LAK on r²SCAN geometries gives an In atom (neighbours O at 2.09, 2.16, 2.18, 2.35 and 2.39 Å; nearest metal In at 3.15 Å; 2.32 Å from the defect) at an O vacancy (charge +1; the missing O was bonded to 3 In and 1 Ga; nearest metals In at 2.3 Å, Ga at 2.3 Å, In at 2.4 Å, In at 2.5 Å and In at 3.6 Å) in low-density amorphous structure of InGaZnO$_{4}$ at 4.75 grams per cubic centimetre (remark: not checked against measurements; a learned potential made the glass; the isotropic part lacks core polarization; this form is never the stable one in HSE06) an isotropic hyperfine constant A$_{iso}$ of ¹¹⁵In of 977 MHz, an A$_{min}$(¹¹⁵In) (hyperfine principal value of smallest magnitude) of 927 MHz, a ¹¹⁵In hyperfine coupling tensor principal component (intermediate in magnitude) of 928 MHz and a ¹¹⁵In hyperfine interaction along the principal axis of strongest coupling of 1077 MHz.